Simulation summary

Within r²SCAN+rVV10, Ge_{S} in 2H-tantalum(IV) sulfide (1 of 16 replaced) is found to have a DOS within ~0.4 eV of EF of 0.525 states/eV per atom.
Sn_{Si} in Co2CuSi2 (P4/mbm) (1 of 12 replaced) was studied in DFT-PBEsol, where its DOS within ~0.4 eV of EF equals 0.362 states/eV per atom.
AsSi2Te3Y6 (P-1) was studied in MS0, where its DOS within ~0.4 eV of EF equals 0.216 states/eV per atom.
Sn_{P} (8-fold site) in monoclinic tungsten diphosphide (1 of 24 replaced) was studied in DFT-HSE06, where its DOS within ~0.4 eV of EF equals 0.246 states/eV per atom.
Within mTASK, H_{i}⁰ in Ga5Sr2Zn3 (P-4m2) (30-atom host supercell) (remark: doubtful) is found to have a DOS within ~0.4 eV of EF of 0.248 states/eV per atom.
Within DFT-r2SCAN, a neutral Ba vacancy in BaMnRhP2 (I-4m2) (25-atom cell) is found to have a DOS within ~0.4 eV of EF of 0.589 states/eV per atom.
Zn_{S}⁰ (next to 3 Al and 1 Zn) in Al5S8Zn (I-4m2) (28-atom host supercell) was studied in DFT-r2SCAN, where its DOS within ~0.4 eV of EF equals 0.172 states/eV per atom.
V_{Pt}⁰ (next to 3 Ga) in GaMg4Pt2Si (P-6m2) (32-atom host supercell) was studied in DFT-PBEsol, where its DOS within ~0.4 eV of EF equals 0.226 states/eV per atom.
Within DFT-PBEsol, La6SSn2Te3 (P-1) is found to have a DOS within ~0.4 eV of EF of 0.457 states/eV per atom.
GaMg3 (Pm-3m) was studied in AM05, where its DOS within ~0.4 eV of EF equals 0.415 states/eV per atom.
As2MgPd7Sb2 (C2/m) was studied in DFT-PBEsol, where its DOS within ~0.4 eV of EF equals 0.447 states/eV per atom.
Within DFT-PBEsol, CrCo7Rh (Imm2) (remark: doubtful) is found to have a DOS within ~0.4 eV of EF of 1.321 states/eV per atom, a spin polarization P close to the Fermi level of -36.19 %, a largest local spin magnetic moment μ_spin of 1.607 μB and an excess enthalpy over a mechanical mixture of I4/mmm CrRh8 and I4/mmm CrCo8 of 16.30 meV/atom.
Al3Nb2Pt (P6_3/mmc) was studied in DFT-HSE06, where its DOS within ~0.4 eV of EF equals 0.306 states/eV per atom.
Within DFT-r2SCAN, Cd_{Al} (14-fold site) in Al3Ni2Pt (P4/mmm) (1 of 12 replaced) is found to have a DOS within ~0.4 eV of EF of 0.402 states/eV per atom.
Within DFT-r2SCAN, As5GeSc8 (I-4) is found to have a DOS within ~0.4 eV of EF of 0.859 states/eV per atom.
Within DFT-PBEsol, Cu3Ni2Ti (R3m) is found to have a DOS within ~0.4 eV of EF of 0.658 states/eV per atom, a Voigt–Reuss–Hill shear modulus of 76.54 GPa, an E_VRH of 201.6 GPa, a largest normal-mode wavenumber at the simulation cell's Brillouin-zone center of 433.3 cm⁻¹, an excess enthalpy over a mechanical mixture of F-43m TiCu5 and F-43m TiNi5 of 9.644 meV/atom and a Poisson's ratio (Voigt–Reuss–Hill average) of 0.317.